Simulation summary

Calculations on Sr3Bi2Al2O3 [R32] (elements: metals) with DFT (r2SCAN) (remark: another defect is cheaper) yield a minimum anti-site pair energy of 3.88 eV. Calculations on Co27Mn26Y [Pm-3m] with DFT (r2SCAN) yield an average volume per atom of 11.7 Å³/atom. Calculations on the (101) surface of Sr3Nb2O7 [I4/mmm] with DFT (r2SCAN) yield a surface energy of 1.10 J m⁻². With DFT (r2SCAN), we obtain for AlRu4TiGe2 [I4/mmm] a theoretical density of 9.57 g cm⁻³, an energy relative to competing phases of 28 meV/atom, a crystal binding energy relative to isolated atoms of 5.77 eV atom⁻¹ and a density of states at the Fermi level of 0.34 per eV per atom. With DFT (r2SCAN), we obtain for Sc4C2SBr [R-3m] a theoretical density of 4.06 g cm⁻³, an energy relative to competing phases of -17 meV/atom, a crystal binding energy relative to isolated atoms of 5.84 eV atom⁻¹ and a density of states at the Fermi level of 0.23 per eV per atom. With hybrid DFT (HSE06), we obtain for AgIn(SO4)2 [C2/m] an E_f of -1.35 eV atom⁻¹. With hybrid DFT (HSE06), we obtain for Cs5Y6CuSe12 [P21/m] a theoretical band-gap energy of 2.21 eV. With r²SCAN+rVV10, we obtain for In2PtPd [Fm-3m] an average volume per atom of 17.3 Å³/atom. Calculations on a neutral oxygen-site vacancy in Ru8Ag8O27 [P1] with DFT (r2SCAN) yield a vacancy-induced change in total magnetic moment of -0.24 μ_B. Calculations on a Ni2B(311) slab [Cmce] (spin polarisation off) with DFT (r2SCAN) yield a work function φ of 4.92 eV. With DFT (r2SCAN), we obtain for CuCo3 [R-3m] an E_f of 0.04 eV atom⁻¹. Calculations on WB3 [P-6m2] with DFT (r2SCAN) yield a bulk modulus B of 312 GPa.